low-cristobalite SiO2 (101) facet terminated by single silanols at 4.9/nm², surface O atom (bonded to H, and to C of the adsorbate; accepting an H bond from O, donating an H bond to O; 1.0 Å above the adsorbate-free surface's top heavy atom) beside reacted HCHO (turned into CH3O2 (with OH from the slab, on Si)), at a coverage of 0.61/nm²
functional: r2SCAN ΔSCF on r2SCAN+rVV10 geometries
remark: its lab check passed, but had no case like this; other products may be lower
O 1s binding energy (referenced to the vacuum level of the adsorbate-free surface, calibrated to one measured line): 538.72 eV
XPS chemical shift of O 1s from the substrate component: 0.75 eV
initial-state term of ΔE_B(O 1s) relative to the substrate line: 0.28 eV
O 1s XPS shift due to final-state effects, measured from the substrate's own peak: 0.47 eV